Simulation summary

| Crystal | Space group | Case | Theory | Remark | Result |
|---|---|---|---|---|---|
| CuPt-ordered In0.5Ga0.5Sb | - | neutral Ga vacancy (V_Ga), pure-element reservoirs, 28-atom supercell | PBEsol | doubtful: it includes the strain energy of another functional's geometry | formation energy 2.56 eV |
| ordered Ga0.25Al0.75As | Pm | neutral interstitial O (O_i), pure-element reservoirs, 32-atom supercell | PBE+D3(BJ) | doubtful: it includes the strain energy of another functional's geometry | formation energy -1.73 eV |
| 1T'-tantalum(IV) telluride | - | (010) facet, 3.6-Å-thick slab | PBE | doubtful | density of states within about 0.4 eV of the Fermi level 0.669 states/eV per atom |
| Ge2N2O | Cmc21 | (010) facet, 8.8-Å-thick slab | HSE06@PBE | - | electron affinity 4.67 eV |
| TaWSe2Te2 | P3m1 | neutral native Ta interstitial (Ta_i), 24-atom supercell | rev-vdW-DF2 | - | largest shift of a host atom 1.915 Å |
| ordered Hf0.5Ti0.5O2 | P21 | (001) facet, 5.0-Å-thick slab | PBEsol | - | ionization potential 4.66 eV |
| Nb8As7P | P1 | - | PBE | - | mean distance from As to its 6 nearest neighbours 2.631 Å |
| PdPtNi2Ge2Si2 | Pm | - | PET-OMat-S (machine-learned potential) | - | formation energy -0.41 eV per atom |
| orthorhombic germanium(II) selenide | - | 2D sheet, 3L | rev-vdW-DF2 | - | mean distance to the nearest neighbour 2.567 Å; height between the outermost atoms 13.69 Å; mean spacing of the layers 5.546 Å |
| CsCuCl2Br | Cmcm | (100) facet, 7.2-Å-thick slab | PBE | - | work function 5.44 eV |
| InGaO3 | Cm | neutral interstitial Cu (Cu_i), pure-element reservoirs, 30-atom supercell | PBE+D3(BJ) | doubtful: it includes the strain energy of another functional's geometry | formation energy 2.72 eV |
| MoRu | Pm-3m | (110) facet, 8.8-Å-thick slab | PBE | - | work function 4.68 eV |